First-principles data

Compound & Theory & Remark & Vacancy-mediated migration barrier of substitutional Cu on Au sites along [-111], as an Cu–vacancy pair [eV] & Vacancy-mediated migration barrier of substitutional Cu on Au sites along [1-45], as an Cu–vacancy pair [eV] \\
\hline
Cu diffusion along the Σ7(321)[-111] STGB in fcc Au & PBEsol & the same calculation in r2SCAN missed its lab check & 0.52 & 0.59 \\